## Mg<sub>13</sub>Ag<sub>2</sub> [P-1, No. 2]
r2SCAN meta-GGA results
maximum ρλ over the transport axes: 14.7 ×10⁻¹⁶ Ω m²

## Sr<sub>2</sub>Ir<sub>2</sub>Ge [C2/c, No. 15]
r2SCAN meta-GGA results
maximum ρλ over the transport axes: 142 ×10⁻¹⁶ Ω m²